Q: What does r²SCAN+rVV10 give for a 6-atom Mg cluster on bare TaC(100) (lowest flat-lying form)?
A: The shortest Mg-Mg distance within the cluster is 3.12 Å, the shortest distance to a surface C atom is 2.21 Å, the net Bader charge on the cluster is 6.03 e, the net Hirshfeld spin moment on the cluster is 0.0 μB and the adhesion energy against the free cluster frozen in this shape (positive if bound) is 10.61 eV.

Task: estimate the PBEsol result for a 6-atom Mg cluster on the bare RuO₂(110) surface (lowest flat-lying form) (remark: the slab's magnetism may be an artefact).
Answer: shortest Mg-Mg distance within the cluster 2.80 Å, shortest distance to a surface O atom 1.94 Å, net Bader charge on the cluster 8.46 e, net Hirshfeld spin moment on the cluster 0.0 μB and adhesion energy against the free cluster frozen in this shape (positive if bound) 15.75 eV